NbMoSSe3 (Pmm2), neutral Mo-on-Nb antisite (next to 6 Se), 24-atom cell, from the pure elements; LDA (remark: doubtful: it includes the strain energy of another functional's geometry); formation energy E_f: 0.5 eV
InY2Zn (Fm-3m), neutral Y vacancy defect (Vac_Y), 32-atom cell, from the pure elements; PBEsol; formation energy E_f: 2.1 eV